hydroxylated α-cristobalite SiO2(101) (single silanols, 4.9 OH/nm²), band of the O-H stretch of OH bonded to Si (one mode per cell) at the reacting site after the step O-Ru(C5H5)* + H2O → O-Ru(OH)* + CpH (earlier: RuCp2 binds at O-H and loses Cp as CpH), 1.6 nm² cell by r²SCAN+rVV10 (remark: such values missed their lab check in r2SCAN+rVV10; the product may have lower forms) -> band position (harmonic approximation) 3803 cm-1, Morse-estimated fundamental ν_01 3617 cm-1, vibrational wavenumber in the harmonic approximation with hydrogen exchanged for deuterium 2769 cm-1
bare (111)-oriented Ir, band of the antisymmetric C-H stretch of CH3 bonded to N (the highest in wavenumber of 3 such; one mode per cell) at the reacting site after the step Hf(NMe2)4 → Hf(NMe2)3* + NMe2*, 1.0 nm² cell by PBEsol (remark: such values missed their lab check in r2SCAN+rVV10; the product may have lower forms) -> band position (harmonic approximation) 3035 cm-1